Computed values

Within DFT (r2SCAN), trigonal CsAu3S2 in P-3m1 is found to have a ΔEf of -0.58 eV atom⁻¹.
Ta2Nb3 in Fmmm was studied in MACE-MPA-0 (machine-learned potential), where its ΔEf equals 0.00 eV atom⁻¹.